Simulation summary

Crystal & Space group & System & Theory & Remark & Result \\
\hline
CaZrC$_{4}$ & P$\bar{1}$, no. 2 & biaxial ε$_{∥}$ = +3.6%, (001) plane & PBEsol & - & longest distance from Zr to its first shell of neighbours 2.607 Å; strain normal to the (001) plane -4.042 % \\
HfZrN & Cmmm, no. 65 & biaxial ε$_{∥}$ = -2.4%, (100) plane & PBE & - & longest distance from Zr to its first shell of neighbours 2.220 Å; strain normal to the (100) plane 1.441 % \\
ZrTiSi2 & Pmmm & at 4 GPa & PBEsol & - & longest distance from Zr to its first shell of neighbours 2.875 Å; change in volume -2.835 % \\
monoclinic ZrMo$_{2}$O$_{8}$ & C2/c, no. 15 & -2% axial strain in the [100] direction & PBE & - & longest distance from Zr to its first shell of neighbours 2.324 Å; mean transverse strain 1.095 % \\
Cr$_{4}$ZrMo$_{3}$N$_{8}$ & Cm, no. 8 & -2.4% axial strain in the [010] direction & PBEsol & - & longest distance from Zr to its first shell of neighbours 2.278 Å; mean transverse strain 0.599 % \\
ZrTi3N4 & Cmmm & - & r2SCAN & - & longest distance from Zr to its first shell of neighbours 2.238 Å \\
BaZrNi$_{8}$Sn$_{2}$ & Cmmm, no. 65 & -1.5% axial strain in the [100] direction & PBE & - & longest distance from Zr to its first shell of neighbours 3.292 Å; mean transverse strain 0.497 % \\
Zr$_{2}$Se$_{3}$Te & Cm, no. 8 & biaxial ε$_{∥}$ = +1%, (100) plane & r2SCAN+D3(BJ) & - & longest distance from Zr to its first shell of neighbours 2.914 Å; strain normal to the (100) plane -0.449 % \\
beta-ZrSi & - & biaxial ε$_{∥}$ = -0.75%, (010) plane & PBE & - & longest distance from Zr to its first shell of neighbours 2.920 Å; strain normal to the (010) plane 0.302 % \\
ZrTiO$_{4}$ & Pmn2$_{1}$, no. 31 & +1% axial strain in the [100] direction & PBE & - & longest distance from Zr to its first shell of neighbours 2.112 Å; mean transverse strain -0.340 % \\
HfZrNb2N4 & Pmmm & - & PBE & - & longest distance from Zr to its first shell of neighbours 2.273 Å \\
ZrPtGe2 & Pmn21 & +2.4% biaxial strain in the (010) plane & PBEsol & - & longest distance from Zr to its first shell of neighbours 3.142 Å; strain normal to the (010) plane -2.869 % \\
ZrO2 & Pca21 & - & r2SCAN & - & longest distance from Zr to its first shell of neighbours 2.265 Å \\
HfZrTi$_{2}$Si$_{4}$ & Pm, no. 6 & biaxial ε$_{∥}$ = +2%, (010) plane & PBEsol & - & longest distance from Zr to its first shell of neighbours 2.966 Å; strain normal to the (010) plane -1.506 % \\
Zr$_{2}$Ta$_{5}$C$_{7}$ & C2/m, no. 12 & +1.6% axial strain in the [001] direction & PBEsol & - & longest distance from Zr to its first shell of neighbours 2.310 Å; mean transverse strain -0.308 % \\
Pb$_{2}$ZrTiO$_{6}$ & Pmm2, no. 25 & +0.75% axial strain in the [100] direction & PBEsol & - & longest distance from Zr to its first shell of neighbours 2.286 Å; mean transverse strain -0.296 % \\
BaZrTe$_{6}$ & Amm2, no. 38 & biaxial ε$_{∥}$ = +3%, (001) plane & PBE+D3(BJ) & - & longest distance from Zr to its first shell of neighbours 3.270 Å; strain normal to the (001) plane -1.619 % \\
BaSrZr$_{2}$O$_{6}$ & Amm2, no. 38 & biaxial ε$_{∥}$ = +4.5%, (001) plane & PBEsol & - & longest distance from Zr to its first shell of neighbours 2.210 Å; strain normal to the (001) plane -3.221 % \\
Pb2ZrSnO6 & Pmm2 & -1% biaxial strain in the (001) plane & PBE & - & longest distance from Zr to its first shell of neighbours 2.323 Å; strain normal to the (001) plane 1.257 % \\
HfZr$_{3}$N$_{4}$ & C2/m, no. 12 & +0.8% axial strain in the [010] direction & r2SCAN & - & longest distance from Zr to its first shell of neighbours 2.327 Å; mean transverse strain -0.219 % \\
HfZrO$_{4}$ & P2$_{1}$/c, no. 14 & biaxial ε$_{∥}$ = -1.5%, (001) plane & PBEsol & - & longest distance from Zr to its first shell of neighbours 2.099 Å; strain normal to the (001) plane 1.249 % \\
Hf$_{2}$ZrTiO$_{8}$ & P$\bar{4}$m2, no. 115 & - & LDA & doubtful & longest distance from Zr to its first shell of neighbours 2.152 Å \\
Zr$_{3}$NbTi$_{4}$Si$_{8}$ & Pmm2, no. 25 & biaxial ε$_{∥}$ = -1.6%, (001) plane & PBE & - & longest distance from Zr to its first shell of neighbours 3.164 Å; strain normal to the (001) plane 2.579 % \\
ZrMoSi$_{4}$ & P2, no. 3 & biaxial ε$_{∥}$ = -0.8%, (010) plane & r2SCAN & - & longest distance from Zr to its first shell of neighbours 3.297 Å; strain normal to the (010) plane 0.287 % \\
ZrTa$_{4}$C$_{5}$ & C2/m, no. 12 & biaxial ε$_{∥}$ = +1.2%, (001) plane & PBE & - & longest distance from Zr to its first shell of neighbours 2.330 Å; strain normal to the (001) plane -0.605 % \\
SiZr$_{2}$GeO$_{8}$ & Pmm2, no. 25 & under 1 GPa & PBE+D3(BJ) & - & longest distance from Zr to its first shell of neighbours 2.013 Å; change in volume -1.276 % \\
TiZr$_{2}$O$_{6}$ & Immm, no. 71 & under 6 GPa & PBE & - & longest distance from Zr to its first shell of neighbours 2.201 Å; change in volume -2.379 % \\
SnPbZr2O6 & Pmm2 & +1.5% uniaxial strain along [010] & PBE & - & longest distance from Zr to its first shell of neighbours 2.346 Å; mean transverse strain -0.551 % \\
Co6HfZr2Si6 & C2/m & +0.8% biaxial strain in the (001) plane & r2SCAN & - & longest distance from Zr to its first shell of neighbours 3.059 Å; strain normal to the (001) plane -0.496 % \\
KBiZr$_{2}$O$_{6}$ & Pmm2, no. 25 & +1.2% axial strain in the [010] direction & PBE & - & longest distance from Zr to its first shell of neighbours 2.249 Å; mean transverse strain -0.379 % \\
ZrGeO4 & Pmn21 & -1.5% biaxial strain in the (100) plane & r2SCAN & - & longest distance from Zr to its first shell of neighbours 2.114 Å; strain normal to the (100) plane 1.155 % \\
Pb5Hf4ZrO15 & Cmm2 & - & PBE & - & longest distance from Zr to its first shell of neighbours 2.264 Å \\